First-principles data

Q: What does r²SCAN+rVV10 give for a surface Si atom (bonded to 3 N and H; 0.4 Å below the adsorbate-free surface's top heavy atom) beside reacted SiHMe3 (split into C2H7Si (on N and Si) and CH3 (on Si)) on adsorbate-free β-Si3N4(0001) (coverage 0.67 per nm²) (remark: the surface is metastable, as it has a lower form; other products may be lower)?
A: The shortest bond length Si-N is 1.61 Å, the longest bond length Si-N is 1.78 Å and the bond length Si-H is 1.62 Å.